| formula | space group | system | functional | electronic DOS in a window of about ±0.2 eV centered on the Fermi energy [states/eV per atom] |
|---|---|---|---|---|
| CaInSn | P6₃/mmc | pressurized to 2 GPa | LDA+SOC | 0.342 |